First-principles data

LAK on r2SCAN geometries predicts that InP (space group F-43m) doped with 3.1×10²⁰ cm⁻³ Mg occupying 1.56% of the In sublattice (ordered neutral dopants, r2SCAN+rVV10 lattice parameters of the pristine host, spin-orbit coupling neglected) (remark: the same calculation in HSE06 missed its lab check) has a calculated ΔEg on doping (host-like band edges) of 0.014 eV. TASK on r2SCAN+rVV10 geometries predicts that 2H-stacked MoTe2 (P63/mmc) in which niobium substitutes for 3.12% of the molybdenum atoms (impurity density 4.1×10²⁰ cm⁻³) (layered bulk, periodic dopants (q = 0), undoped r2SCAN+rVV10 cell, w/o SOC) (remark: the same calculation in HSE06 missed its lab check) has a calculated ΔEg on doping (host-like band edges) of -0.024 eV. DFT (r2SCAN) predicts that In2O3 (Ia-3) with Cl on 2.08% of the O sites (9.5×10²⁰ cm⁻³) (periodic array of neutral dopants, at the undoped r2SCAN lattice, no spin-orbit coupling) (remark: the same calculation in HSE06 missed its lab check) has a calculated ΔEg on doping (host-like band edges) of 0.017 eV. LAK on r2SCAN geometries predicts that heavily bismuth-doped 3C-SiC (F-43m, doping concentration 1.5×10²¹ cm⁻³, 3.12% Si-site substitution) (neutral dopants in a periodic supercell, undoped r2SCAN lattice parameters, without SOC) (remark: the same calculation in HSE06 missed its lab check) has a calculated ΔEg on doping (host-like band edges) of -0.029 eV. TASK on r2SCAN+rVV10 geometries predicts that 2H-stacked MoS2 (P63/mmc) in which tantalum substitutes for 2% of the molybdenum atoms (impurity density 3.7×10²⁰ cm⁻³) (layered bulk, periodic dopants (q = 0), undoped r2SCAN+rVV10 cell, w/o SOC) (remark: the same calculation in HSE06 missed its lab check; the band edge that is followed isn't the host's outermost in this method) has a calculated ΔEg on doping (host-like band edges) of -0.032 eV. TASK on r2SCAN geometries gives ZnO:La (P63mc, [La] = 2.6×10²¹ cm⁻³, 6.25% of Zn sites) (neutral dopants in a periodic supercell, undoped r2SCAN lattice parameters, without SOC) (remark: the same calculation in HSE06 missed its lab check) a calculated ΔEg on doping (host-like band edges) of -0.084 eV. LAK on r2SCAN geometries gives SnO2 (space group P42/mnm) with 3.12% of the Sn atoms replaced by Sb (8.6×10²⁰ cm⁻³) (neutral dopants in a periodic supercell, undoped r2SCAN lattice parameters, without SOC) (remark: the same calculation in HSE06 missed its lab check) a calculated ΔEg on doping (host-like band edges) of -0.111 eV. DFT (r2SCAN) gives InGaZnO4 (R3m) containing 3.1×10²¹ cm⁻³ of Zr_In defects (25% of In sites) (crystalline, Ga and Zn in distinct layers, ordered neutral dopants, lattice constants fixed at pristine r2SCAN values, SOC neglected) (remark: the same calculation in HSE06 missed its lab check) a calculated ΔEg on doping (host-like band edges) of 0.177 eV. TASK on r2SCAN geometries gives InAs (F-43m) with Se on 1.56% of the As sites (2.8×10²⁰ cm⁻³) (periodic array of neutral dopants, at the undoped r2SCAN+rVV10 lattice, no spin-orbit coupling) (remark: the same calculation in HSE06 missed its lab check) a calculated ΔEg on doping (host-like band edges) of -0.015 eV. r2SCAN on r2SCAN+rVV10 geometries predicts that 2H-stacked MoSe2 (P63/mmc) in which tantalum substitutes for 3.12% of the molybdenum atoms (impurity density 5.0×10²⁰ cm⁻³) (layered bulk, periodic dopants (q = 0), undoped r2SCAN+rVV10 cell, w/o SOC) (remark: the same calculation in HSE06 missed its lab check) has a calculated ΔEg on doping (host-like band edges) of -0.025 eV. TASK on r2SCAN geometries predicts that ZnO:Cd (P63mc, [Cd] = 2.6×10²¹ cm⁻³, 6.25% of Zn sites) (neutral dopants in a periodic supercell, undoped r2SCAN lattice parameters, without SOC) (remark: the same calculation in HSE06 missed its lab check) has a calculated ΔEg on doping (host-like band edges) of -0.143 eV. DFT (r2SCAN) gives heavily phosphorus-doped 3C-SiC (F-43m, doping concentration 1.5×10²¹ cm⁻³, 3.12% C-site substitution) (neutral dopants in a periodic supercell, undoped r2SCAN lattice parameters, without SOC) (remark: the same calculation in HSE06 missed its lab check) a calculated ΔEg on doping (host-like band edges) of -0.100 eV. TASK on r2SCAN geometries predicts that zinc-blende SiC (3C, F-43m) containing 4.5×10²⁰ Ge atoms/cm³ in place of 0.926% of the Si atoms (neutral dopants in a periodic supercell, undoped r2SCAN lattice parameters, without SOC) (remark: the same calculation in HSE06 missed its lab check) has a calculated ΔEg on doping (host-like band edges) of 0.003 eV. HSE06 on r2SCAN geometries gives SnO2 (P42/mnm) with Ta on 4.17% of the Sn sites (1.1×10²¹ cm⁻³) (periodic array of neutral dopants, at the undoped r2SCAN lattice, no spin-orbit coupling) (remark: this method missed its lab check) a calculated ΔEg on doping (host-like band edges) of 0.011 eV. LAK on r2SCAN geometries gives Si (Fd-3m) with Bi on 0.463% of the Si sites (2.3×10²⁰ cm⁻³) (periodic array of neutral dopants, at the undoped r2SCAN lattice, no spin-orbit coupling) (remark: the same calculation in HSE06 missed its lab check) a calculated ΔEg on doping (host-like band edges) of -0.026 eV. HSE06 on r2SCAN geometries predicts that As-doped Si (Fd-3m, 9.2×10²⁰ cm⁻³, 1.85 at.% substitutional As) (neutral dopants in a periodic supercell, undoped r2SCAN lattice parameters, without SOC) (remark: this method missed its lab check) has a calculated ΔEg on doping (host-like band edges) of -0.029 eV. TASK on r2SCAN geometries gives SiGe (space group F-43m) doped with 7.3×10²⁰ cm⁻³ Bi occupying 3.12% of the Si sublattice (non-SOC calculation, ordered alloy host at its undoped r2SCAN lattice constants, periodic neutral impurity array) (remark: the same calculation in HSE06 missed its lab check) a calculated ΔEg on doping (host-like band edges) of -0.086 eV. TASK on r2SCAN geometries gives SiGe (F-43m) with Bi on 1.56% of the Ge sites (3.7×10²⁰ cm⁻³) (ordered alloy, periodic array of neutral dopants, at the undoped r2SCAN lattice, no spin-orbit coupling) (remark: the same calculation in HSE06 missed its lab check) a calculated ΔEg on doping (host-like band edges) of -0.050 eV. LAK on r2SCAN+rVV10 geometries predicts that 2H-MoSe2:Ta (P63/mmc, 12.5% Mo-site substitution, [Ta] = 2.0×10²¹ cm⁻³) (layered bulk, periodic dopants (q = 0), undoped r2SCAN+rVV10 cell, w/o SOC) (remark: the same calculation in HSE06 missed its lab check) has a calculated ΔEg on doping (host-like band edges) of -0.090 eV. LAK on r2SCAN geometries gives InGaZnO4:Tl (R3m) at a doping concentration of 7.7×10²⁰ cm⁻³ (6.25% of In replaced) (crystalline, Ga and Zn in distinct layers, ordered neutral dopants, lattice constants fixed at pristine r2SCAN values, SOC neglected) (remark: the same calculation in HSE06 missed its lab check) a calculated ΔEg on doping (host-like band edges) of -0.083 eV. LAK on r2SCAN geometries gives In2O3 (Ia-3) with Zr on 3.12% of the In sites (9.5×10²⁰ cm⁻³) (periodic array of neutral dopants, site beside 6 O, at the undoped r2SCAN lattice, site symmetry 2, no spin-orbit coupling) (remark: the same calculation in HSE06 missed its lab check; another form is close in energy, and other methods may prefer it) a calculated ΔEg on doping (host-like band edges) of 0.107 eV. TASK on r2SCAN geometries predicts that heavily tellurium-doped GaAs (F-43m, 1.4×10²¹ dopant atoms/cm³ on 6.25% of the arsenic sites) (neutral dopants in a periodic supercell, undoped r2SCAN lattice parameters, without SOC) (remark: the same calculation in HSE06 missed its lab check) has a calculated ΔEg on doping (host-like band edges) of 0.052 eV. LAK on r2SCAN geometries gives InP (space group F-43m) doped with 6.1×10²⁰ cm⁻³ Si occupying 3.12% of the In sublattice (ordered neutral dopants, r2SCAN+rVV10 lattice parameters of the pristine host, spin-orbit coupling neglected) (remark: the same calculation in HSE06 missed its lab check) a calculated ΔEg on doping (host-like band edges) of -0.097 eV. TASK on r2SCAN geometries predicts that InP (space group F-43m) doped with 6.1×10²⁰ cm⁻³ Mg occupying 3.12% of the In sublattice (ordered neutral dopants, r2SCAN+rVV10 lattice parameters of the pristine host, spin-orbit coupling neglected) (remark: the same calculation in HSE06 missed its lab check) has a calculated ΔEg on doping (host-like band edges) of 0.049 eV. LAK on r2SCAN geometries gives InGaZnO4 (R3m) with S on 6.25% of the O sites (3.1×10²¹ cm⁻³) (crystal with Ga and Zn in separate layers, periodic array of neutral dopants, site beside 1 Ga and 3 Zn, at the undoped r2SCAN lattice, site symmetry 3m, no spin-orbit coupling) (remark: the same calculation in HSE06 missed its lab check; another form is close in energy, and other methods may prefer it) a calculated ΔEg on doping (host-like band edges) of -0.154 eV. LAK on r2SCAN geometries predicts that tetragonal SnO2 (P42/mnm) with 4.17% of the Sn atoms replaced by W (1.1×10²¹ cm⁻³) (neutral dopants in a periodic supercell, undoped r2SCAN lattice parameters, without SOC) (remark: the same calculation in HSE06 missed its lab check; dopant states pin the Fermi level, so the carrier count is an estimate) has a calculated ΔEg on doping (host-like band edges) of 0.118 eV. DFT (r2SCAN) gives Si3Ge (P-4m2) with P on 2.08% of the Si sites (7.5×10²⁰ cm⁻³) (ordered alloy, periodic array of neutral dopants, site beside 4 Si, at the undoped r2SCAN lattice, site symmetry -42m, no spin-orbit coupling) (remark: the same calculation in HSE06 missed its lab check; another form is close in energy, and other methods may prefer it) a calculated ΔEg on doping (host-like band edges) of 0.029 eV. DFT (r2SCAN) predicts that InP (F-43m) with Be on 3.7% of the In sites (7.3×10²⁰ cm⁻³) (periodic array of neutral dopants, at the undoped r2SCAN+rVV10 lattice, no spin-orbit coupling) (remark: the same calculation in HSE06 missed its lab check) has a calculated ΔEg on doping (host-like band edges) of 0.020 eV. LAK on r2SCAN geometries predicts that ZnO:Y (P63mc, [Y] = 2.6×10²¹ cm⁻³, 6.25% of Zn sites) (neutral dopants in a periodic supercell, undoped r2SCAN lattice parameters, without SOC) (remark: the same calculation in HSE06 missed its lab check) has a calculated ΔEg on doping (host-like band edges) of 0.027 eV. DFT (r2SCAN) gives SiGe (F-43m) with Al on 0.926% of the Ge sites (2.2×10²⁰ cm⁻³) (ordered alloy, periodic array of neutral dopants, at the undoped r2SCAN lattice, no spin-orbit coupling) (remark: the same calculation in HSE06 missed its lab check) a calculated ΔEg on doping (host-like band edges) of -0.021 eV. TASK on r2SCAN geometries gives Si3Ge:P (host space group P-4m2, [P] = 2.5×10²⁰ cm⁻³, 0.694% of Si sites) (ordered alloy, periodic array of neutral dopants, site beside 4 Si, at the undoped r2SCAN lattice, site symmetry -42m, no spin-orbit coupling) (remark: the same calculation in HSE06 missed its lab check; another form is close in energy, and other methods may prefer it) a calculated ΔEg on doping (host-like band edges) of -0.011 eV. DFT (r2SCAN) gives SiGe (space group F-43m) doped with 8.7×10²⁰ cm⁻³ Bi occupying 3.7% of the Ge sublattice (non-SOC calculation, ordered alloy host at its undoped r2SCAN lattice constants, periodic neutral impurity array) (remark: the same calculation in HSE06 missed its lab check) a calculated ΔEg on doping (host-like band edges) of -0.053 eV.